First-principles data

crystal; system; method; remark; result
the gas-phase protolysis TiBr4 + CH3OH → Ti(CH3O)Br3 + HBr; -; PW6B95-D3(BJ)//ωB97X-D3(BJ); the same calculation in ωB97M-V missed its lab check on activation energies; activation enthalpy at 298 K relative to the separated reactants on the singlet surface 23.4 kJ mol⁻¹
monoclinic HfO2; interstitial cobalt atom, charge +3, spin 1, about Ci symmetry, nucleus: O with 1 Co at 1.84 Å and 3 Hf at 2.19 to 2.28 Å, 1.84 Å from the atom with the most spin, mean of 2 alike; r²SCAN on HSE06 geometries; in a test radical the isotropic part was over 25% off the all-electron value; "isotropic hyperfine interaction with the oxygen-17 nucleus -2.84 MHz; oxygen-17 anisotropic hyperfine constant b, defined by A∥ = a + 2b -3.23 MHz"
a regular O atom near the interface of amorphous Al2O3 on amorphous InGaZn4O7; 1.3 Å into the amorphous Al2O3 from interface 2, total charge +1, reaction: O-H → H on another O, sought towards the channel's middle; r²SCAN; "one path at one site in one model; the reactants have a lower arrangement; not checked against measurements"; forward reaction barrier 0.24 eV
unsupported (112) thin film of I41/amd anatase TiO2 with a thickness of 8 metal-atom layers; without adsorbed species; r²SCAN+rVV10; not checked against measurements; "mean cation–O bond length for 2-coordinate O at the surface 1.84 Å; mean QTAIM charge of surface O with 2 nearest-neighbour cations -1.08 e; mean cation–O bond length for 3-coordinate O at the surface 1.95 Å; mean QTAIM charge of surface O with 3 nearest-neighbour cations -1.14 e"